First-principles data

formula  theory  active dopant concentration at the surface [10¹⁹ cm⁻³]
silicon with an initial As concentration of 4×10²⁰ cm⁻³ in the top 20 nm and 1×10¹⁸ cm⁻³ background In, after 0.12 s of diffusion at 1150 °C and 3 times the interstitial level  r2SCAN solubility by mass action in a pair-diffusion simulation  16.5
heavily phosphorus-doped surface layer (5×10²⁰ cm⁻³, initially 40 nm deep) in silicon with 1×10¹⁸ cm⁻³ background boron after 0.001 s of diffusion at 1210 °C  r2SCAN solubility by mass action in a pair-diffusion simulation  29.3
20 nm of silicon doped to 6×10²⁰ cm⁻³ with phosphorus over a background indium concentration of 5×10¹⁷ cm⁻³ following a 0.0029 s anneal at 1250 °C  r2SCAN solubility by mass action in a pair-diffusion simulation  33.1
heavily arsenic-doped surface layer (1×10²⁰ cm⁻³, initially 20 nm deep) in silicon with 1×10¹⁸ cm⁻³ background boron after 20 s of diffusion at 1000 °C  r2SCAN solubility by mass action in a pair-diffusion simulation  7.40
30 nm of Ge with 1.03×10²⁰ cm⁻³ Ga on 1×10¹⁷ cm⁻³ P, after 395 s at 633 °C  VASP (PBE)  10.2
30 nm of Ge with 6×10¹⁸ cm⁻³ As on 1×10¹⁷ cm⁻³ In, after 0.004 s at 700 °C  VASP (LDA)  0.6
29 nm of Si with 5×10²⁰ cm⁻³ P on 3×10¹⁷ cm⁻³ Ga, after 0.0043 s at 1250 °C  r2SCAN solubility by mass action in a pair-diffusion simulation  32.3
Si junction formed by a 0.006 s drive-in at 1250 °C from a 20 nm layer with 1×10²¹ cm⁻³ As into a background doping of 1×10¹⁷ cm⁻³ Ga  r2SCAN solubility by mass action in a pair-diffusion simulation  19.3
30 nm of germanium doped to 3×10²⁰ cm⁻³ with phosphorus over a background aluminum concentration of 1×10¹⁷ cm⁻³ following a 15 s anneal at 800 °C  r2SCAN solubilities by mass action, with pair-diffusion equations  7.36
30 nm of Ge with 2×10¹⁹ cm⁻³ As on 1×10¹⁷ cm⁻³ Ga, after 20 s at 830 °C  VASP (r2SCAN) with the Fermi model  0.177